gas-phase oxidative addition of Si2H6 to Rh(CH2CHCH2)(CO) to form Rh(CH2CHCH2)(SiH3)2(CO); transition-state theory with Eckart tunneling on ωB97M-V//ωB97X-D3(BJ) (remark: this method missed its lab check on rates; in ωB97M-V at 300 °C it's limited by collisions, so only an upper bound; overstated, as the saddle lies below the reactants; may be far slower at low pressure); log10 of the bimolecular rate constant in cm³/(molecule·s) at 100 °C (high-pressure limit): -9.5; log10 of the bimolecular rate constant in cm³/(molecule·s) at 200 °C (high-pressure limit): -9.4; log10 of the bimolecular rate constant in cm³/(molecule·s) at 300 °C (high-pressure limit): -9.4; log10 of the bimolecular rate constant in cm³/(molecule·s) at 400 °C (high-pressure limit): -9.4
protonolysis reaction SiCl4(g) + N2H4(g) → SiCl3NHNH2(g) + HCl(g); transition-state theory with Eckart tunneling on CCSD(T)//ωB97X-D3(BJ) (remark: the same calculation in ωB97M-V missed its lab check on rates); log10 of the bimolecular rate constant in cm³/(molecule·s) at 100 °C (high-pressure limit): -22.9; log10 of the bimolecular rate constant in cm³/(molecule·s) at 200 °C (high-pressure limit): -21.0; log10 of the bimolecular rate constant in cm³/(molecule·s) at 300 °C (high-pressure limit): -19.8; log10 of the bimolecular rate constant in cm³/(molecule·s) at 400 °C (high-pressure limit): -18.9
the gas-phase addition MoO2Br2 + H2O → MoO(OH)2Br2; transition-state theory with Eckart tunneling on r2SCAN-D4//ωB97X-D3(BJ) (remark: not checked against measurements; may be far slower at low pressure); log10 of the bimolecular rate constant in cm³/(molecule·s) at 100 °C (high-pressure limit): -21.5; log10 of the bimolecular rate constant in cm³/(molecule·s) at 200 °C (high-pressure limit): -20.0; log10 of the bimolecular rate constant in cm³/(molecule·s) at 300 °C (high-pressure limit): -18.9; log10 of the bimolecular rate constant in cm³/(molecule·s) at 400 °C (high-pressure limit): -18.1
abstraction MoI4(g) + SiH3(g) → MoI3(g) + SiH3I(g); transition-state theory with Eckart tunneling on ωB97M-V//ωB97X-D3(BJ) (remark: not checked against measurements; in ωB97M-V at 300 °C it's limited by collisions, so only an upper bound; overstated, as the saddle lies below the reactants); log10 of the bimolecular rate constant in cm³/(molecule·s) at 100 °C (high-pressure limit): -9.4; log10 of the bimolecular rate constant in cm³/(molecule·s) at 200 °C (high-pressure limit): -9.3; log10 of the bimolecular rate constant in cm³/(molecule·s) at 300 °C (high-pressure limit): -9.3; log10 of the bimolecular rate constant in cm³/(molecule·s) at 400 °C (high-pressure limit): -9.3
protonolysis reaction SiH3N(CH3)2(g) + HI(g) → SiH3I(g) + HN(CH3)2(g); transition-state theory with Eckart tunneling on PW6B95-D3(BJ)//ωB97X-D3(BJ) (remark: the same calculation in ωB97M-V missed its lab check on rates; overstated, as the saddle lies below the reactants); log10 of the bimolecular rate constant in cm³/(molecule·s) at 100 °C (high-pressure limit): -11.5; log10 of the bimolecular rate constant in cm³/(molecule·s) at 200 °C (high-pressure limit): -12.0; log10 of the bimolecular rate constant in cm³/(molecule·s) at 300 °C (high-pressure limit): -12.3; log10 of the bimolecular rate constant in cm³/(molecule·s) at 400 °C (high-pressure limit): -12.5
gas-phase reaction RuO4 + SiH(OSiH3)3 → RuH(O)3(OSi(OSiH3)3), second reactant: a molecular model of a hydride; surface modeled: silica; transition-state theory with Eckart tunneling on PW6B95-D3(BJ)//ωB97X-D3(BJ) (remark: not checked against measurements); log10 of the bimolecular rate constant in cm³/(molecule·s) at 100 °C (high-pressure limit): -32.2; log10 of the bimolecular rate constant in cm³/(molecule·s) at 200 °C (high-pressure limit): -28.5; log10 of the bimolecular rate constant in cm³/(molecule·s) at 300 °C (high-pressure limit): -26.1; log10 of the bimolecular rate constant in cm³/(molecule·s) at 400 °C (high-pressure limit): -24.4
gas-phase reaction HCl + Si(NH2)(OSiH3)3 → NH3 + SiCl(OSiH3)3, second reactant: a molecular model of an amino group on oxide; surface modeled: silicon oxynitride; transition-state theory with Eckart tunneling on PW6B95-D3(BJ)//ωB97X-D3(BJ) (remark: not checked against measurements; overstated, as the saddle lies below the reactants); log10 of the bimolecular rate constant in cm³/(molecule·s) at 100 °C (high-pressure limit): -15.4; log10 of the bimolecular rate constant in cm³/(molecule·s) at 200 °C (high-pressure limit): -15.3; log10 of the bimolecular rate constant in cm³/(molecule·s) at 300 °C (high-pressure limit): -15.1; log10 of the bimolecular rate constant in cm³/(molecule·s) at 400 °C (high-pressure limit): -15.0
the gas-phase reaction Si(CH3)3(OCH3) + SiH3OH → Si(CH3)3(OSiH3) + CH3OH, second reactant: a molecular model of a lone silanol, in its smallest model; surface modeled: silica; transition-state theory with Eckart tunneling on ωB97M-V//ωB97X-D3(BJ) (remark: not checked against measurements); log10 of the bimolecular rate constant in cm³/(molecule·s) at 100 °C (high-pressure limit): -30.0; log10 of the bimolecular rate constant in cm³/(molecule·s) at 200 °C (high-pressure limit): -27.0; log10 of the bimolecular rate constant in cm³/(molecule·s) at 300 °C (high-pressure limit): -25.0; log10 of the bimolecular rate constant in cm³/(molecule·s) at 400 °C (high-pressure limit): -23.5
the gas-phase ligand exchange Ir(acac)(cod) + AlH3 → IrH(cod) + AlH2(acac), acac: acetylacetonate, cod: 1,5-cyclooctadiene; transition-state theory with Eckart tunneling on PBE0-D3(BJ)//ωB97X-D3(BJ) (remark: not checked against measurements; in ωB97M-V at 300 °C it's limited by collisions, so only an upper bound; overstated, as the saddle lies below the reactants; the pair may be trapped as a complex); log10 of the bimolecular rate constant in cm³/(molecule·s) at 100 °C (high-pressure limit): -9.4; log10 of the bimolecular rate constant in cm³/(molecule·s) at 200 °C (high-pressure limit): -9.3; log10 of the bimolecular rate constant in cm³/(molecule·s) at 300 °C (high-pressure limit): -9.3; log10 of the bimolecular rate constant in cm³/(molecule·s) at 400 °C (high-pressure limit): -9.3
the gas-phase reaction NH3 + SiH(NH2)3 → H2 + Si(NH2)4, second reactant: a molecular model of a hydride on nitride; surface modeled: silicon nitride; transition-state theory with Eckart tunneling on r2SCAN-D4//ωB97X-D3(BJ) (remark: not checked against measurements); log10 of the bimolecular rate constant in cm³/(molecule·s) at 100 °C (high-pressure limit): -31.1; log10 of the bimolecular rate constant in cm³/(molecule·s) at 200 °C (high-pressure limit): -27.7; log10 of the bimolecular rate constant in cm³/(molecule·s) at 300 °C (high-pressure limit): -25.3; log10 of the bimolecular rate constant in cm³/(molecule·s) at 400 °C (high-pressure limit): -23.6
protonolysis reaction MoO2F2(g) + HCl(g) → MoO2ClF(g) + HF(g); transition-state theory with Eckart tunneling on ωB97M-V//ωB97X-D3(BJ) (remark: this method missed its lab check on rates); log10 of the bimolecular rate constant in cm³/(molecule·s) at 100 °C (high-pressure limit): -19.2; log10 of the bimolecular rate constant in cm³/(molecule·s) at 200 °C (high-pressure limit): -17.9; log10 of the bimolecular rate constant in cm³/(molecule·s) at 300 °C (high-pressure limit): -17.1; log10 of the bimolecular rate constant in cm³/(molecule·s) at 400 °C (high-pressure limit): -16.5
MoBr3 + HBr abstraction channel of the gas-phase H + MoBr4 reaction; transition-state theory with Eckart tunneling on ωB97M-V//ωB97X-D3(BJ) (remark: not checked against measurements); log10 of the bimolecular rate constant in cm³/(molecule·s) at 100 °C (high-pressure limit): -12.5; log10 of the bimolecular rate constant in cm³/(molecule·s) at 200 °C (high-pressure limit): -11.9; log10 of the bimolecular rate constant in cm³/(molecule·s) at 300 °C (high-pressure limit): -11.5; log10 of the bimolecular rate constant in cm³/(molecule·s) at 400 °C (high-pressure limit): -11.2
gas-phase reaction Hf(CH3O)3Cp + SiH3OH → Hf(OSiH3)(CH3O)3 + CpH, second reactant: a molecular model of a lone silanol, in its smallest model; surface modeled: silica; transition-state theory with Eckart tunneling on r2SCAN-D4//ωB97X-D3(BJ) (remark: not checked against measurements); log10 of the bimolecular rate constant in cm³/(molecule·s) at 100 °C (high-pressure limit): -18.7; log10 of the bimolecular rate constant in cm³/(molecule·s) at 200 °C (high-pressure limit): -18.1; log10 of the bimolecular rate constant in cm³/(molecule·s) at 300 °C (high-pressure limit): -17.6; log10 of the bimolecular rate constant in cm³/(molecule·s) at 400 °C (high-pressure limit): -17.2
vapor-phase ligand metathesis of NbBr5 with AlH3 giving NbHBr4 and AlH2Br; transition-state theory with Eckart tunneling on PW6B95-D3(BJ)//ωB97X-D3(BJ) (remark: not checked against measurements; in ωB97M-V at 300 °C it's limited by collisions, so only an upper bound; overstated, as the saddle lies below the reactants); log10 of the bimolecular rate constant in cm³/(molecule·s) at 100 °C (high-pressure limit): -9.4; log10 of the bimolecular rate constant in cm³/(molecule·s) at 200 °C (high-pressure limit): -9.3; log10 of the bimolecular rate constant in cm³/(molecule·s) at 300 °C (high-pressure limit): -9.3; log10 of the bimolecular rate constant in cm³/(molecule·s) at 400 °C (high-pressure limit): -9.3
the gas-phase oxidative addition RhCp + NH3 → RhH(NH2)Cp; transition-state theory with Eckart tunneling on PBE0-D3(BJ)//ωB97X-D3(BJ) (remark: the same calculation in ωB97M-V missed its lab check on rates; needs a change of spin, so may be far slower; may be far slower at low pressure); base-10 logarithm of the bimolecular rate constant in cm³ molecule⁻¹ s⁻¹ for the triplet path at 100 °C in the high-pressure limit: -13.7; base-10 logarithm of the bimolecular rate constant in cm³ molecule⁻¹ s⁻¹ for the triplet path at 200 °C in the high-pressure limit: -13.4; base-10 logarithm of the bimolecular rate constant in cm³ molecule⁻¹ s⁻¹ for the triplet path at 300 °C in the high-pressure limit: -13.2; base-10 logarithm of the bimolecular rate constant in cm³ molecule⁻¹ s⁻¹ for the triplet path at 400 °C in the high-pressure limit: -13.0
gas-phase oxidative addition of H2O to Ru(C6H6) to form RuH(C6H6)(OH); transition-state theory with Eckart tunneling on PW6B95-D3(BJ)//ωB97X-D3(BJ) (ωB97X-V for some structures) (remark: the same calculation in ωB97M-V missed its lab check on rates; needs a change of spin, so may be far slower; may be far slower at low pressure); log10(k_∞/cm³ molecule⁻¹ s⁻¹) at 100 °C on the singlet surface: -17.1; log10(k_∞/cm³ molecule⁻¹ s⁻¹) at 200 °C on the singlet surface: -16.3; log10(k_∞/cm³ molecule⁻¹ s⁻¹) at 300 °C on the singlet surface: -15.7; log10(k_∞/cm³ molecule⁻¹ s⁻¹) at 400 °C on the singlet surface: -15.2